DFT results

Compound & Symmetry & Case & Functional & Calculated band gap [eV] \\
\hline
tetragonal CMoTi & I4$_{1}$md, no. 109 & (1 1 0) facet, 6.0 Å thick film & HSE06 & 0.00 \\